Simulation summary

PET-OMAD-S (machine-learned potential) predicts that Sc3In2AlN6 (scandium indium aluminum nitride) [C2/m, #12] has a G_Hill of 113.6 GPa and a Young's modulus (Voigt–Reuss–Hill average) of 286.2 GPa. GGA-PBEsol gives the (100) surface of Tl2CdGeTe4 [I-42m, #121] (thickness t = 8.3 Å) an electron affinity (EA) of 4.36 eV. WC gives N replacing O (next to 1 Co and 3 Cr) in CoMgCr4O8 (cobalt magnesium chromium oxide) [F-43m, #216] (12.5% N substitution) (remark: not the ground state) a total magnetic moment per cell of 14 μB and a largest on-site spin moment of 2.687 μB. RPBE gives the (110) surface of zinc-blende SnGe (11.0 Å slab, dangling bonds saturated with H) (remark: doubtful: it includes the strain energy of another functional's geometry) a surface energy referenced to the bulk and molecular H2 of 0.317 J m-2. GGA-PBE gives Al replacing Ge in a sheet of germanium selenide (GeSe) (in-plane biaxial strain ε = +0.75%, substitution fraction 1/16) a work function φ of 4.59 eV. r²SCAN gives the (010) surface of Nb2WMo intermetallic [Cmmm, #65] (thickness t = 9.1 Å) (remark: doubtful: it includes the strain energy of another functional's geometry) a γ_surf of 2.67 J m-2. r²SCAN predicts that LiAc4HgGe2 (lithium actinium mercury germanide) [R-3m, #166] has a N(E) within ~0.4 eV of EF of 0.807 states/eV per atom. GGA-PBE predicts that niobium carbide (NbC) [P6_3/mmc, #194] has a ΔEf of -0.51 eV atom⁻¹. In the lab, NbC (NaCl type, Fm-3m) shows a formation enthalpy of -33.6 kcal/mol, or -0.729 eV/atom (298 K). PET-OMAD-S (machine-learned potential) gives Ti2Zn3Rh3 [Fmmm] a G_Hill of 54.90 GPa, a Young's modulus (Voigt–Reuss–Hill average) of 149.0 GPa, a Γ-point frequency of the computational cell's topmost phonon branch of 286.9 cm-1, a Hill-averaged Poisson ratio of 0.357, a longitudinal sound speed in the polycrystalline material of 5.232 km/s and a polycrystalline transverse sound velocity of 2.466 km/s. GGA-PBEsol gives a freestanding sheet of Pd3SeS5 (remark: doubtful) an ionisation energy of 6.26 eV. GGA-PBE predicts that NiAlO3 (nickel aluminum oxide) [R-3, #148] has a N(E) within ~0.4 eV of EF of 0.408 states/eV per atom, a spin polarization P close to the Fermi level of 99.18 % and a largest on-site spin moment of 0.847 μB. r²SCAN gives Fe2Ni3 intermetallic [Immm, #71] a N(E) within ~0.4 eV of EF of 0.726 states/eV per atom, a spin polarization P close to the Fermi level of -61.67 % and a largest on-site spin moment of 2.997 μB. PBE0@PBE gives Mo replacing Nb (site 2 of 2) in LaYNb2O8 (lanthanum yttrium niobium oxide) [C2, #5] (1 out of 4) a theoretical largest eigenvalue gap in the neighborhood of the Fermi level of 2.760 eV, a theoretical energy of the lowest unoccupied state relative to the highest occupied state of 2.402 eV, a total magnetic moment per cell of 1 μB and a largest on-site spin moment of 0.724 μB. GGA-PBE predicts that Sc replacing Zr in Hf2ZrTiO8 (hafnium zirconium titanium oxide) [I-42m, #121] (1 out of 4) has a unit-cell edge length a of 5.060 Å, a length of lattice vector c of 10.50 Å, an average distance from the dopant site to its 8 nearest neighbors of 2.247 Å and a relative change in volume per atom of -0.027 %. GGA-PBEsol gives the (110) surface of double perovskite Cs2AgInF6 (thickness t = 9.6 Å) an ionisation energy of 6.03 eV. GGA-PBE predicts that GaAlSb2 (gallium aluminum antimonide) [Cm, #8] has a volume per atom of 23.9 Å³/atom.